| Formula | System | Theory | Remark | log10 of the reverse rate coefficient in s⁻¹ per surface site at 300 °C, for unit coverages of the reacting species |
|---|---|---|---|---|
| ALD surface step SiH₄* + F* → SiH₃* + HF* on Mo(321) with 10.8 nm⁻² of preadsorbed F | 1.11 nm² cell | harmonic transition-state theory on RPBE//rev-vdW-DF2 | the layer rearranges into a higher form than its reference, and a lower one may exist | 1.7 |
| loss of one H atom from adsorbed HCOOH to the Ir(111) surface, leaving COOH* and H*, at a CH₂CHCH₂ precoverage of 2.9 per nm² | 1.03 nm² cell | harmonic transition-state theory on RPBE//rev-vdW-DF2 | - | 0.0 |
| reaction Rh(EtCp)(chd)* + O* → Rh(cyclo[C(CHCH3)CHCHCHCH])(chd)* + OH* on Rh(111) | chd: 1,3-cyclohexadiene | harmonic transition-state theory on rev-vdW-DF2 | this method missed its lab check on barriers; an adsorbate's ring lies on the surface, and has nearly left its metal | -10.4 |